Computed values

Compound, Case, Method, Shortest Zr–F bond distance [Å], Greatest distance from Zr to a bonded F atom [Å], Zr–OH bond length [Å], Shortest Zr–OH2 bond length [Å], Largest Zr–Ow bond distance [Å]
aqueous-phase [ZrF3(OH)(H2O)4], "dodecahedral, singlet", B3LYP-D4/C-PCM with no outer waters, 2.017, 2.022, 2.048, 2.422, 2.435